First-principles data

With r2SCAN meta-GGA, we obtain for Mn2Co5Si12 in P4/mmm, no. 123 a largest atomic moment of 3.04 μB, a magnetisation of 0.00 T, a size of the spin polarisation at Fermi level of 0.00 % and a lead of parallel spins over the best other order of -5 meV per magnetic atom.
With r2SCAN+U, we obtain for Sr2FeCrO5 in Pmc21, no. 26 a bulk modulus of 130 GPa.
With r2SCAN meta-GGA, we obtain for Ti4Sb3O2 in P4/mmm, no. 123 a magnetic moment of 0.0 μB/atom.
Experiment gives Zn3In2O6 (lamellar, wurtzite-type ZnO slabs interspersed with InO3 lamella, R-3m) a band gap of 2.6 eV. With HSE06 hybrid DFT, we obtain for Zn3In2O6 in R3m, no. 160 a computed least direct gap of 2.23 eV and a computed band gap with spin-orbit coupling of 2.22 eV.
Calculations on Li2SrCdAs2 in P3m1, no. 156 with G0W0 from r2SCAN (with r2SCAN's spin-orbit coupling added) yield a computed least direct gap by G0W0 with spin-orbit coupling of 1.10 eV and a computed excess of the least direct gap over the band gap by G0W0 with spin-orbit coupling of 0.02 eV.
With r2SCAN meta-GGA, we obtain for Sc2SiSe in Cmcm, no. 63 a formation energy of -1.4 eV/atom.
Calculations on LiMgGeSe3 in P-31m, no. 162 with the study of doping limits (r2SCAN, against HSE06's band edges) yield a p-type doping limit above the valence-band top of 0.61 eV, a n-type doping limit below the conduction-band bottom of 0.97 eV and a lower doping limit of 0.61 eV.
With r2SCAN meta-GGA, we obtain for Ag2MgO4 in I41/a, no. 88 a magnetic moment of 0.0 μB/atom.
Calculations on the Na6Th7GeF30 (11-20) surface in R-3, no. 148 with r2SCAN meta-GGA yield a surface energy of 0.4 J/m2.
With r2SCAN meta-GGA, we obtain for ZnB6N6 in P-62m, no. 189 a density of 2.40 g/cm³, an energy above competing phases of 84 meV/atom and a cohesive energy of 6.37 eV/atom.
Calculations on Rb3AsSe3 in P213, no. 198 with r2SCAN+rVV10 yield a bulk modulus of 15 GPa.
With r2SCANh, we obtain for Mg16TcSb7N24 in Pm a formation energy of -0.5 eV/atom.
Calculations on NiIn2 in I4/mcm, no. 140 with r2SCAN meta-GGA yield a bulk modulus of 80 GPa.
With r2SCAN+rVV10, we obtain for V5Te6 in C2/m, no. 12 (remark: the magnetic order is undecided) a magnetic moment of 0.0 μB/atom.
Calculations on Tl2Si2O7 in C2/m, no. 12 with r2SCAN with spin-orbit coupling yield a share of Rashba's pattern in the conduction edge's spins in r2SCAN of 0.00 % and a valley splitting of the valence edge in r2SCAN of 0.000 meV.
With r2SCAN meta-GGA, we obtain for the (201) surface of V6GeSi in Pm-3 a work function of 4.2 eV.